{"formula": "rhombohedral intermetallic Ag6InAl", "sg": "R-3, no. 148", "case": "Pb replacing In, 1/4 substitution", "xc": "r2SCAN+SOC", "remark": "doubtful: it includes the strain energy of another functional's geometry", "substitutional energy [eV]": 0.63}
{"formula": "tetragonal intermetallic TaRu5Al4", "sg": "P4/mmm, no. 123", "case": "Mn replacing Ru (next to 4 Al, 6 Ru and 4 Ta), 1/20 substitution", "xc": "DFT (PBEsol)", "substitutional energy [eV]": 0.84}